According to rVV10, V2Cr2Al5 (Immm) has a magnetic moment per atom of 0.2 μ_B/atom.
According to PBEsol, CaCdMg2SeTe3 (#42) has a theoretical E_gap of 0.3 eV.